Computed values

The etch step (*N)2ZrF2 + HF(g) → (*N)ZrF3 + *NH (HF breaking the Zr-N back bond; once the site has reacted with 1 HF; Zr in place of the reacting Si atom; the site also has a dative bond to *NH; the site also has a dative bond to *NH2) on β-Si3N4(0001) with 6.0 NH2 and 6.0 NH per nm² (1.50 nm² cell) was studied in r2SCAN+rVV10 (remark: the saddle covers only a later part of the step; the saddle may be that of another motion; charges from the smooth valence density), where its net charge of the gas-derived atoms at the transition state from Bader analysis equals -0.31 e. Within r2SCAN+rVV10, the reaction ZrCl4 → ZrCl3* + Cl* (dissociative adsorption) on fully dehydroxylated α-quartz SiO2(0001) surface terminated by siloxane bridges (simulation cell of area 1.44 nm²) (remark: another bond may react more easily; may be largely strain; charges from the smooth valence density) is found to have a net Bader charge on the gas-derived atoms with the products adsorbed of -0.03 e.